DFT results

crystal & space group & system & functional & remark & result \\
\hline
Mg4Rh3Cu & I4/mmm & (100) surface, 4.4 Å film & HISS & doubtful: it includes the strain energy of another functional's geometry & surface formation energy 1.5 J m-2 \\
LaNiO$_2$ & #123 & - & r²SCAN & - & average DOS within approximately ±0.4 eV of the Fermi level 0.131 states/eV per atom; spin polarization around the Fermi energy 50.84 %; highest spin moment of any atom 0.941 μB \\
(001) In$_6$NiRh$_5$ surface & #10 & 13.7 Å thick layer & optB88-vdW & - & average DOS within approximately ±0.2 eV of the Fermi level 0.439 states/eV per atom \\
(10-10) Au$_2$CuNi$_3$Sn$_6$ surface & #164 & 7.0 Å thick layer & LDA & doubtful: it includes the strain energy of another functional's geometry & surface formation energy 1.3 J m-2 \\
Au$_2$Ti & #139 & silicon atom occupying a gold lattice site (Si$_\text{Au}$), on 1 of 18 sublattice sites & GGA-PBEsol & - & average DOS within approximately ±0.4 eV of the Fermi level 0.710 states/eV per atom \\
Au2Zn2Al & P2/c & neutral Zn vacancy (12-fold site), 30-atom cell & r2SCAN+SOC & - & average DOS within approximately ±0.4 eV of the Fermi level 0.307 states/eV per atom \\
ordered PtS$_{0.5}$Se$_{1.5}$ & #11 & two-dimensional crystal, 1 monolayer & HSE06+D3(BJ) & - & computed bandgap 2.0 eV \\
BrCl$_5$LiRbSn & #1 & - & GGA-PBEsol & doubtful & directionally averaged hole effective mass (harmonic mean) 3.717 m₀ \\